Formula & Symmetry & Functional & L* & a* coordinate in CIELAB color space & Yellowness (b*) & Chroma (C*ab) \\
\hline
Nb4C2BiS & No. 187 & DFT (r2SCAN) & 81 & -1 & 10 & 10 \\
CaCu3Al2 intermetallic & No. 191 & DFT (r2SCAN) & 78 & 4 & 2 & 4 \\
terbium boride (TbB6) & No. 221 & DFT (r2SCAN) & 42 & 7 & -25 & 26 \\
lanthanum scandium nickel phosphide (LaScNi2P2) & No. 164 & DFT (r2SCAN) & 71 & 0.00 & 0.00 & 0.00 \\
Nb3In intermetallic & No. 123 & DFT (r2SCAN) & 82 & -1 & 6 & 6 \\
gold tin antimonide (Au5Sn4Sb) & No. 166 & DFT (r2SCAN) & 93 & 0.00 & 0.00 & 0.00 \\
HfRuAl3 intermetallic & No. 221 & DFT (r2SCAN) & 76 & 2 & 3 & 4 \\
Sc6AsSe2S3 & No. 12 & DFT (r2SCAN) & 58 & 21 & 14 & 26 \\
hafnium iridium boride (Hf3Ir5B2) & No. 127 & DFT (r2SCAN) & 74 & 4 & -3 & 5 \\
lanthanum cobalt indium telluride (La4CoInTe) & No. 63 & DFT (r2SCAN) & 73 & 1 & 6 & 6 \\
Y6PtCu2 intermetallic & No. 71 & DFT (r2SCAN) & 81 & -2 & 3 & 3 \\
scandium zirconium rhodium germanide (Sc2ZrRh5Ge2) & No. 127 & DFT (r2SCAN) & 74 & 2 & -1 & 2 \\
Sr2In3Al & Cm & DFT (r2SCAN) & 83 & -3 & 0.00 & 3 \\
nickel copper germanide (Ni3Cu4Ge2) & No. 189 & DFT (r2SCAN) & 79 & 1 & 9 & 9 \\
ScIrGe & P-62m & DFT (r2SCAN) & 71 & 8 & 0.00 & 8 \\
Sc4Cu3Ga & R-3m & DFT (r2SCAN) & 69 & 4 & -1 & 4 \\
Ba6Pd2Ag intermetallic & No. 162 & DFT (r2SCAN) & 75 & 6 & 20 & 20 \\
LaGa2Al6 & P4/mmm & DFT (r2SCAN) & 89 & 0.00 & -1 & 1 \\
scandium tin antimonide (Sc6SnSb5) & No. 12 & r²SCAN+rVV10 & 71 & 1 & -1 & 1 \\
yttrium rhodium germanide (YRh3Ge2) & No. 194 & DFT (r2SCAN) & 75 & 0.00 & 3 & 3 \\
hafnium zirconium tin nitride (HfZr3Sn2N2) & No. 156 & DFT (r2SCAN) & 78 & -1 & -3 & 3 \\
lanthanum nickel phosphide (LaNi4P12) & No. 204 & DFT (r2SCAN) & 76 & 3 & 1 & 4 \\
La4RuIr intermetallic & No. 65 & DFT (r2SCAN) & 77 & 1 & 5 & 5 \\
Sr2Au2Pb intermetallic & No. 65 & DFT (r2SCAN) & 73 & 3 & 1 & 3 \\
yttrium nickel silicide (Y3Ni4Si4) & No. 71 & DFT (r2SCAN) & 75 & 0.00 & 15 & 15 \\
zirconium nickel oxide (Zr3NiO) & No. 63 & DFT (r2SCAN) & 78 & 2 & 5 & 6 \\
scandium tin telluride (ScSnTe) & No. 129 & r²SCAN+rVV10 & 73 & -1 & -6 & 6 \\
Sc2SeS & No. 166 & DFT (r2SCAN) & 78 & -7 & 46 & 46 \\
La3Au4Al2 intermetallic & No. 12 & DFT (r2SCAN) & 79 & 0.00 & 6 & 6 \\
B31 RhGe & - & DFT (r2SCAN) & 76 & -3 & 3 & 4 \\
ZrCu2Zn9 intermetallic & No. 191 & DFT (r2SCAN) & 86 & -2 & 1 & 3 \\
Ta4NbRu5 & P4/mmm & DFT (r2SCAN) & 77 & 0.00 & -3 & 3 \\